[PBEsol] Si: silicon with 2 P added and 3 Si removed, structure d3fcc7: ΔE vs. initial structure = -0.62 eV